Calculated properties

r²SCAN gives Si (Ia-3) (-1% biaxial strain in the (001) plane) a density of 2.585 g/cm³, a mean distance to the nearest neighbour of 2.310 Å, a shortest distance from Si to its first shell of neighbours of 2.310 Å, a longest distance from Si to its first shell of neighbours of 2.386 Å and a strain normal to the (001) plane of 0.397 %. Measurements on Si (Si-III (gamma), cubic, Ia-3) find a density of 2.559 g/cm³ (metastable, after pressure release).
r²SCAN predicts that CdY2ScC (P4/mmm) has a density of 5.183 g/cm³, a mean distance to the nearest neighbour of 2.561 Å, a lattice constant a of 4.988 Å, a lattice constant c of 4.470 Å and a mean distance from the Cd site to its 12 nearest neighbours of 3.408 Å.
PBEsol predicts that ordered Cs0.75Rb0.25PbI3 (Pm, No. 6) has a density of 5.441 g/cm³, a mean distance to the nearest neighbour of 3.288 Å, a lattice constant a of 10.39 Å, a lattice constant b of 4.751 Å, a lattice constant c of 17.54 Å and a β of the conventional cell of 90.09 °.
r²SCAN predicts that K2LiInBr2Cl4 (P1) has a density of 2.532 g/cm³, a mean distance to the nearest neighbour of 2.660 Å, a lattice constant a of 6.961 Å, a lattice constant b of 7.069 Å, a lattice constant c of 8.550 Å and a mean distance from the K site to its 6 nearest neighbours of 3.161 Å.
r²SCAN predicts that ordered NaAuBaTe0.5Se1.5 (P1, No. 1) has a density of 5.688 g/cm³, a mean distance to the nearest neighbour of 2.728 Å, a lattice constant a of 5.128 Å, a lattice constant b of 7.544 Å, a lattice constant c of 8.414 Å and a mean distance from Se to its nearest neighbour of 2.432 Å.
r²SCAN predicts that Zn2SiTe4 (I-42m) has a density of 5.202 g/cm³, a mean distance to the nearest neighbour of 2.566 Å, a lattice constant a of 6.150 Å, a lattice constant c of 11.30 Å and a mean distance from Zn to its 4 nearest neighbours of 2.654 Å.
r²SCAN predicts that BaCuO2 (P4/mmm) has a density of 6.414 g/cm³, a mean distance to the nearest neighbour of 2.177 Å, a lattice constant a of 3.967 Å, a lattice constant c of 3.831 Å and a mean distance from the Ba site to its 8 nearest neighbours of 2.757 Å. In the lab, BaCuO2 (infinite-layer, P4/mmm) shows c = 4.08 Å (film, epitaxial on SrTiO3).
HSE06 predicts that LaGaCO (R-3m, No. 166) has a density of 6.311 g/cm³, a mean distance to the nearest neighbour of 2.140 Å, a lattice constant a of 3.676 Å, a lattice constant c of 31.91 Å and a mean distance from the La site to its 6 nearest neighbours of 2.542 Å.